Simulation summary

Formula & Space group & Theory & Remark & Calculated band gap [eV] \\
\hline
Ca$_3$Ce$_2$N$_6$Zr & C2/m & DFT-HSE06 & - & 2.21 \\
Co3Ni & P4/mmm & DFT-r2SCAN & - & 0.00 \\
NiAuS2 & R-3m & DFT-HSE06 & - & 0.00 \\
AcClTl & R$\bar{3}$m & DFT-HSE06 & - & 1.03 \\
Ba$_2$CuGa$_3$Pt$_4$ & P$\bar{4}$m2 & DFT-r2SCAN & - & 0.00 \\
CsTl2MgCl5 & Immm & DFT-HSE06 & - & 4.69 \\
C$_{22}$H$_{14}$Br$_2$O$_2$ & P$\bar{1}$ & r2SCAN+rVV10 & - & 1.50 \\
K$_4$Se$_4$Sn & Pnma & DFT-HSE06 & - & 2.67 \\
C$_{14}$H$_{17}$N$_3$O$_3$ & P$\bar{1}$ & r2SCAN+rVV10 & - & 1.56 \\
AuFrNpSe$_3$ & Cmcm & DFT-HSE06 & - & 1.37 \\
PmBN2 & R-3c & DFT-HSE06 & 4f levels left out & 3.28 \\
K$_3$La$_2$PmTe$_6$ & C2/m & DFT-HSE06 & 4f levels left out & 2.09 \\
K3ScCr2S6 & C2/m & DFT-HSE06 & - & 2.59 \\
AuCuGa$_2$S$_4$ & I$\bar{4}$ & DFT-HSE06 & - & 1.63 \\
Cu$_{11}$Ga & Cmmm & DFT-r2SCAN & - & 0.00 \\
CoFeY & P$\bar{6}$m2 & DFT-HSE06 & - & 0.00 \\
Hf$_6$PdSe$_2$ & P$\bar{6}$2m & DFT-r2SCAN & - & 0.00 \\
K2ZrSi3O9 & P63/m & DFT-HSE06 & - & 6.68 \\
CuNi2AsO6 & R3 & DFT-HSE06 & - & 1.34 \\
CaO$_6$SeTi & P$\bar{3}$1c & DFT-HSE06 & - & 3.92 \\
TlVCl3 & P63/mmc & DFT-HSE06 & - & 3.51 \\
La3Fe2In3 & C2/m & DFT-r2SCAN & - & 0.00 \\
Y3Rh9Sn3As2 & P-62m & DFT-r2SCAN & - & 0.00 \\
F$_{11}$Fe$_{10}$O$_9$ & Pm & DFT-HSE06 & - & 1.70 \\